{"compound": "PdCo3SiGe3", "space_group": "Cm", "method": "DFT (LDA)", "DOS within ~0.2 eV of EF [states/eV per atom]": 0.593}
{"compound": "ScAg5", "space_group": "C2/m", "system": "+2% biaxial strain in the (010) plane, other dimensions held", "method": "DFT-r2SCAN", "DOS within ~0.2 eV of EF [states/eV per atom]": 0.467, "total energy per atom referenced to zero strain [meV/atom]": 8.088, "average in-plane stress (tensile positive) [GPa]": 3.408}
{"compound": "Ca2Pt2Zn", "space_group": "Immm", "method": "vdW-DF3-opt2", "DOS within ~0.2 eV of EF [states/eV per atom]": 0.408}
{"compound": "PdNb2S6", "space_group": "C2/m", "method": "r2SCAN+D3(BJ)", "DOS within ~0.2 eV of EF [states/eV per atom]": 0.140}
{"compound": "CrPb", "space_group": "P2_1", "method": "TM", "DOS within ~0.2 eV of EF [states/eV per atom]": 0.519, "largest single-site spin moment (m_max) [Bohr magnetons]": 3.712}
{"compound": "TiTa2Ge2", "space_group": "P4/mbm", "system": "+6.75% shear strain between [001] and [100]", "method": "WC", "DOS within ~0.2 eV of EF [states/eV per atom]": 0.349}
{"compound": "ordered PbHgS1.5Te0.5", "space_group": "Pmmm", "system": "fixed Cd2Hg2S3Te cell", "method": "DFT-r2SCAN", "DOS within ~0.2 eV of EF [states/eV per atom]": 0.237}
{"compound": "IrPd2", "space_group": "I4/mmm", "system": "under an applied pressure of 8 GPa", "method": "vdW-DF", "DOS within ~0.2 eV of EF [states/eV per atom]": 1.726, "Fermi-surface average of vF [10⁵ m/s]": 3.281}
{"compound": "CdScAu", "space_group": "P-62m", "system": "fixed MgScAu cell", "method": "r2SCAN-L", "DOS within ~0.2 eV of EF [states/eV per atom]": 0.794}
{"compound": "Fe3CoPd4", "space_group": "P4/mmm", "method": "DFT-r2SCAN", "DOS within ~0.2 eV of EF [states/eV per atom]": 0.625, "spin polarization P close to the Fermi level [%]": -58.02, "largest single-site spin moment (m_max) [Bohr magnetons]": 3.153}
{"compound": "Pt2Pb3", "space_group": "P-3m1", "method": "vdW-DF2", "DOS within ~0.2 eV of EF [states/eV per atom]": 0.575, "elastic stiffness constant C11 [GPa]": 53.30, "elastic stiffness constant C12 [GPa]": 41.94, "elastic stiffness constant C13 [GPa]": 45.15, "elastic stiffness constant C33 [GPa]": 38.44, "elastic stiffness constant C44 [GPa]": 14.06}
{"compound": "Cu3ZnAl2", "space_group": "P4/mmm", "method": "TM", "DOS within ~0.2 eV of EF [states/eV per atom]": 0.212}
{"compound": "chromium diboride (CrB2)", "space_group": "R-3m", "system": "-1.2% biaxial strain parallel to (10-10)", "method": "OFR2", "DOS within ~0.2 eV of EF [states/eV per atom]": 0.388, "total energy per atom referenced to zero strain [meV/atom]": 5.328, "average in-plane stress (tensile positive) [GPa]": -9.054}
{"compound": "CaNi2AlGa", "space_group": "I-4m2", "method": "AM05", "DOS within ~0.2 eV of EF [states/eV per atom]": 0.592}
{"compound": "La2FeRhGe4", "space_group": "Amm2", "method": "TM", "remark": "doubtful: the average over energy may be far from the value at the Fermi level itself, and can even change the other way", "DOS within ~0.2 eV of EF [states/eV per atom]": 0.444}
{"compound": "W5Cu", "space_group": "C2/m", "method": "SOGGA11", "DOS within ~0.2 eV of EF [states/eV per atom]": 0.601}
{"compound": "RuNi2Al3", "space_group": "P-3m1", "system": "+1.5% biaxial strain in the (11-20) plane", "method": "DFT-PBEsol", "DOS within ~0.2 eV of EF [states/eV per atom]": 0.516, "total energy per atom referenced to zero strain [meV/atom]": 5.549, "average in-plane stress (tensile positive) [GPa]": 4.662}
{"compound": "URhIn", "space_group": "P-62m", "system": "+0.5% biaxial strain parallel to (0001)", "method": "PBEsol+SOC", "DOS within ~0.2 eV of EF [states/eV per atom]": 1.859, "largest single-site spin moment (m_max) [Bohr magnetons]": 1.450, "max. abs. orbital moment on a single atom [Bohr magnetons]": 1.974}
{"compound": "Pd5Cu", "space_group": "P4/mmm", "method": "DFT-r2SCAN", "DOS within ~0.2 eV of EF [states/eV per atom]": 1.704}
{"compound": "AsTe2", "space_group": "P-3m1", "method": "AM05", "remark": "doubtful: the k-mesh, or the interpolation on it, may be too coarse", "DOS within ~0.2 eV of EF [states/eV per atom]": 0.663, "Fermi-surface average of vF [10⁵ m/s]": 9.380}
{"compound": "NbPtSe3Te", "space_group": "Cm", "method": "HSE06+D3(BJ)", "DOS within ~0.2 eV of EF [states/eV per atom]": 0.390}
{"compound": "NiAgCu6", "space_group": "Pmm2", "system": "+2% biaxial strain in the (010) plane", "method": "DFT-HSE06", "DOS within ~0.2 eV of EF [states/eV per atom]": 0.282, "total energy per atom referenced to zero strain [meV/atom]": 7.447, "average in-plane stress (tensile positive) [GPa]": 4.354}
{"compound": "VNbWRu3", "space_group": "P4mm", "system": "+1.6% biaxial strain parallel to (001)", "method": "DFT (LDA)", "DOS within ~0.2 eV of EF [states/eV per atom]": 0.968}
{"compound": "U2Rh2Ga", "space_group": "P4/mbm", "method": "DFT-r2SCAN", "DOS within ~0.2 eV of EF [states/eV per atom]": 1.111, "spin polarization P close to the Fermi level [%]": 48.17, "largest single-site spin moment (m_max) [Bohr magnetons]": 1.961}